In$_{2}$GaP$_{3}$ (Pmn2$_{1}$, no. 31), neutral vacant Ga site, 24-atom supercell, referenced to the pure elements
functional: optB88-vdW
remark: doubtful: it includes the strain energy of another functional's geometry
energy of formation: 3.2 eV

Mn$_{4}$Co$_{8}$SnPb$_{3}$ (Pm$\bar{3}$m, no. 221)
functional: r²SCAN+rVV10
magnetic moment: 1.3 μB/atom

FeRhNi2 (P4/mmm), Cu substituting for Fe, 12.5% Cu
functional: PBEsol
lattice constant a: 3.565 Å
unit cell dimension c: 3.628 Å
average of the 12 shortest interatomic distances from the doping site: 2.550 Å
change in cell volume per atom: -0.225 %

AgZn$_{2}$GaS$_{4}$ (I$\bar{4}$2m, no. 121)
functional: r²SCAN
formation energy per atom: -0.8 eV per atom